CrI3, sheet, +3% biaxial strain in its plane by WC => total magnetic moment per atom 0.75 μB per atom
Ba2RuTaO6 [P4/mmm] by PET-OMat-S (machine-learned potential) => cell volume per atom 13.8 A^3/atom
PbSnC₂ [P4̄m2] by DFT (PBEsol) => lowest ω_opt(Γ) (< 0 if imaginary) 108.1 cm-1
Si [C2/m], +0.8% biaxial strain in the (001) plane by GFN1-xTB (tight binding) (remark: without LO-TO splitting) => maximum zone-center phonon frequency (no LO-TO splitting) 461 cm-1 [lab value: unstrained Si (diamond, Fd-3m): highest zone-centre phonon = 15.56 THz (Raman spectroscopy)]